Simulation summary

## HfSiO4 (I41/amd, #141), H at an interstitial site neighboring a vacant Hf site, charge -3, atom: O with 1 Si at 1.59 Å and 1 Hf at 2.06 Å, 2.2 Å from the defect
PBEsol ΔSCF on r2SCAN geometries results
remark: such values missed their lab check
core-level O 1s binding-energy shift (relative to the perfect crystal): -2.09 eV

## a-InZnO (In:Zn = 1:2), O atom (of a hydroxyl; neighbours Zn at 1.98 Å (which has 4 O), Zn at 2.10 Å (5 O), Zn at 2.14 Å (5 O); H at 0.986 Å; 0.99 Å from the defect) at interstitial H (charge -1; as a hydroxyl; nearest metals Zn at 2.3 Å, Zn at 2.6 Å, Zn at 2.6 Å, Zn at 2.6 Å and Zn at 2.7 Å)
HSE06 ΔSCF on r2SCAN geometries results
remark: a learned potential made the glass; it may ionize in a larger cell; metals trap two of the electrons, and in HSE06 such forms are almost never as stable as charge +1; without the cell's charged background, about 0.2 eV higher per unit of positive charge
core-level O 1s binding-energy shift (relative to its element's mean in the defect-free film): 1.35 eV

## a-SiO2 with CH3 bonded to surface Si at 4.1 groups/nm², O atom (in a molecule with no bond to the surface; bonded to C and Si; one of 3 alike) of intact adsorbed (3-aminopropyl)triethoxysilane, 0.69 nm⁻² coverage
r2SCAN ΔSCF on r2SCAN+rVV10 geometries results
remark: not checked against measurements; one small patch, and a learned potential made the glass
core-level O 1s binding-energy shift (relative to O bonded to C and Si in gaseous APTES): -0.32 eV
initial-state part of the O 1s shift (relative to O bonded to C and Si in gaseous APTES): 0.28 eV
final-state (screening) part of the O 1s shift (relative to O bonded to C and Si in gaseous APTES): -0.60 eV

## anatase TiO2 (I41/amd), Al on Ti's site, charge -1, atom: O with 2 Ti at 1.90 Å and 1 Al at 1.92 Å, 1.9 Å from the defect
PBEsol ΔSCF on r2SCAN geometries results
remark: such values missed their lab check
core-level O 1s binding-energy shift (relative to the perfect crystal): -0.10 eV

## beta-Ga2O3 (C2/m, #12), P-on-O substitution, charge -1, on the O site with 3 Ga at 1.84 to 1.94 Å, atom: O with 4 Ga at 1.89 to 2.13 Å, 2.8 Å from the defect
PBEsol ΔSCF on r2SCAN geometries results
remark: such values missed their lab check
core-level O 1s binding-energy shift (relative to the same site in the perfect crystal): -0.84 eV
core-level O 1s binding-energy shift (relative to the mean over O's sites in the perfect crystal): -0.73 eV

## low-density non-crystalline InGaZnO4 (mass density 5.24 g/cm³), O atom (neighbours Zn at 1.83 Å (which has 3 O), Zn at 1.86 Å (4 O), Zn at 1.91 Å (4 O); 2.89 Å from the defect) at an O vacancy (charge +2; the missing O was bonded to 1 In, 1 Ga and 1 Zn; nearest metals Zn at 2.2 Å, Ga at 3.0 Å, Zn at 3.4 Å, In at 3.4 Å and Zn at 3.4 Å)
LAK ΔSCF on r2SCAN geometries results
remark: not checked against measurements; a learned potential made the glass; the structure isn't a minimum in HSE06; includes a lasting rearrangement of the glass; without the cell's charged background, about 0.2 eV higher per unit of positive charge
core-level O 1s binding-energy shift (relative to its element's mean in the defect-free film): -1.01 eV

## a-InGaZnO (In:Ga:Zn = 4:1:1), hydroxyl's O at interstitial H (charge +1)
LAK ΔSCF on r2SCAN geometries results
remark: a learned potential made the glass; without the cell's charged background, about 0.2 eV higher per unit of positive charge; some sites aren't minima in HSE06; some sites include a lasting rearrangement of the glass
core-level O 1s binding-energy shift (relative to its element's mean in the defect-free film, mean over 16 sites): 1.65 eV
core-level O 1s binding-energy shift (relative to its element's mean in the defect-free film, lowest of 16 sites): 0.99 eV
core-level O 1s binding-energy shift (relative to its element's mean in the defect-free film, highest of 16 sites): 2.51 eV
core-level O 1s binding-energy shift (relative to its element's mean in the defect-free film, mean over the 3 sites where it's bonded to 2 In): 1.28 eV
core-level O 1s binding-energy shift (relative to its element's mean in the defect-free film, mean over the 5 sites where it's bonded to 2 In and 1 Zn): 1.66 eV
core-level O 1s binding-energy shift (relative to its element's mean in the defect-free film, mean over the 5 sites where it's bonded to 3 In): 1.85 eV

## all-amorphous Al2O3-on-InGaZn4O7 stack, O atom (bonded to 2 Al at 1.79 to 1.83 Å and 1 Zn at 2.11 Å; 4.1 Å from the defect's centre; 0.6 Å into the amorphous Al2O3 from the interface) at an O vacancy with 2 N in place of 2 O beside it (charge +2; 1.2 Å into the amorphous Al2O3 from the interface) in a stack
PBEsol ΔSCF on HSE06 geometries results
remark: atoms' shifts narrowly missed their lab check; one small model of the interface; includes a wider rearrangement of the stack
core-level O 1s binding-energy shift (relative to the same atom without the defect): 1.48 eV
initial-state part of the O 1s shift (relative to the same atom without the defect): 1.44 eV
final-state (screening) part of the O 1s shift (relative to the same atom without the defect): 0.04 eV

## bare Mo(110), O atom (bonded to C, and to 2 Mo of the surface) of intact adsorbed HCOOH, coverage 0.89 per nm²
PBEsol ΔSCF on r2SCAN+rVV10 geometries results
remark: not checked against measurements
core-level O 1s binding-energy shift (relative to O bonded to C in gaseous HCOOH, after adding the adsorbate-free surface's work function): -2.68 eV

## a-InGaZnO (In:Ga:Zn = 2:1:2), O atom (neighbours Ga at 1.82 Å (which has 4 O), Ga at 1.92 Å (5 O), Zn at 1.92 Å (4 O)), quenched, defect-free, sample ID 1
r2SCAN ΔSCF results
remark: not checked against measurements; a learned potential made the glass
core-level O 1s binding-energy shift (relative to its element's mean in the defect-free film): 0.48 eV

## a-InGaZnO (In:Ga:Zn = 2:2:1), O atom (neighbours Zn at 2.04 Å (which has 4 O), In at 2.06 Å (5 O), In at 2.25 Å (5 O), Zn at 2.27 Å (4 O); 2.63 Å from the defect) at interstitial H (charge -1; as H on metal; nearest metals Ga at 1.7 Å, Zn at 1.7 Å, In at 3.0 Å, Ga at 3.0 Å and In at 3.2 Å)
HSE06 ΔSCF on r2SCAN geometries results
remark: not checked against measurements; a learned potential made the glass; usually not the lowest form at this charge; includes a lasting rearrangement of the glass; without the cell's charged background, about 0.2 eV higher per unit of positive charge
core-level O 1s binding-energy shift (relative to its element's mean in the defect-free film): -0.29 eV

## a-InZnO (In:Zn = 1:3), O atom (neighbours Zn at 1.99 Å (which has 4 O), Zn at 1.99 Å (4 O), Zn at 2.08 Å (4 O), In at 2.08 Å (4 O); 2.57 Å from the defect) at interstitial H (charge -1; as H on metal; nearest metals Zn at 1.7 Å, Zn at 1.7 Å, Zn at 2.6 Å, In at 3.0 Å and Zn at 3.1 Å)
HSE06 ΔSCF on r2SCAN geometries results
remark: not checked against measurements; a learned potential made the glass; usually not the lowest form at this charge; includes a lasting rearrangement of the glass; without the cell's charged background, about 0.2 eV higher per unit of positive charge
core-level O 1s binding-energy shift (relative to its element's mean in the defect-free film): 0.14 eV

## alpha-SnO (P4/nmm, #129), oxygen divacancy, charge 0, atom: O with 4 Sn at 2.21 to 2.26 Å, 2.6 Å from the defect
HSE06 ΔSCF on r2SCAN geometries results
remark: such values missed their lab check
core-level O 1s binding-energy shift (relative to the perfect crystal): -0.04 eV

## bare Rh(111) surface, O atom (bonded to 3 Rh of the surface) of adsorbed atomic O, 1.01 nm⁻² coverage
PBEsol ΔSCF on r2SCAN+rVV10 geometries results
remark: not checked against measurements
core-level O 1s binding-energy shift (relative to O bonded to 2 H in gaseous H2O, after adding the adsorbate-free surface's work function): -4.42 eV

## amorphous Ga-Zn oxide (Ga:Zn = 1:5), O atom (neighbours Zn at 1.92 Å (which has 4 O), Zn at 1.93 Å (3 O), Zn at 2.00 Å (4 O), Zn at 2.03 Å (3 O); 2.46 Å from the defect) at an O vacancy holding one H (charge +1; as H on metal; the missing O was bonded to 4 Zn; nearest metals Zn at 1.7 Å, Zn at 2.1 Å, Zn at 2.7 Å, Zn at 2.7 Å and Ga at 3.2 Å)
HSE06 ΔSCF on r2SCAN geometries results
remark: not checked against measurements; a learned potential made the glass; without the cell's charged background, about 0.2 eV higher per unit of positive charge
core-level O 1s binding-energy shift (relative to its element's mean in the defect-free film): 0.44 eV

## bare Ir(111) surface, O atom (bonded to C, and to Ir of the surface) of intact adsorbed CoCp(CO)2, 0.98 nm⁻² coverage
RPBE ΔSCF on r2SCAN+rVV10 geometries results
remark: not checked against measurements; partly dissociated, with a bond stretched by over 18%; at best metastable, as a reacted form is lower
core-level O 1s binding-energy shift (relative to O bonded to C in gaseous CoCp(CO)2, after adding the adsorbate-free surface's work function): -3.07 eV